First-principles data

| crystal | theory | remark | result |
|---|---|---|---|
| O vacancy in amorphous In2O3 (in cells of 150 atoms) | HISS | a learned potential made the glass; not checked against measurements; only 11 of 24 sites gave a value; leaves out sites that trap nothing; some of its traps are shallow in r2SCAN, and may ionise in a larger cell | σ of the (+2/0) transition level over sites, same site for both charge states 0.29 eV |
| oxygen vacancy (V_O) in amorphous indium tin oxide with In:Sn = 1:1 | HSE06 (relaxed in HSE06) | a learned potential made the glass; not checked against measurements; the RPA puts such levels lower in energy; some of its traps are shallow in r2SCAN, and may ionise in a larger cell | standard deviation over sites of the Fermi level at which charge states +2 and 0 have equal formation energy 0.37 eV; standard deviation among sites of the charge-state transition level (+2/0), after any energetically downhill hop in either charge state 0.23 eV; σ of the (+2/0) transition level over sites, same site for both charge states 0.26 eV |
| single H trapped at an O vacancy in amorphous In–Hf–O with an In:Hf cation ratio of 5:1 | HISS | a learned potential made the glass; not checked against measurements; leaves out sites that trap nothing; some of its traps are shallow in r2SCAN, and may ionise in a larger cell | standard deviation over sites of the Fermi level at which charge states +1 and -1 have equal formation energy 0.25 eV; standard deviation among sites of the charge-state transition level (+1/-1), after any energetically downhill hop in either charge state 0.36 eV |
| interstitial H in amorphous In-La oxide (In:La = 5:1) | HSE06 hybrid DFT | a learned potential made the glass; not checked against measurements; the RPA puts such levels lower in energy | standard deviation of ε(+1/-1) across sites (hydride only for q = -1) 0.29 eV |
| low-density amorphous InGaZnO$_4$ (mass density 4.75 g/cm³) containing an O_i defect | r2SCAN meta-GGA | a learned potential made the glass; not checked against measurements, and a related check on crystals missed | standard deviation over sites of the Fermi level at which charge states 0 and -2 have equal formation energy 0.18 eV |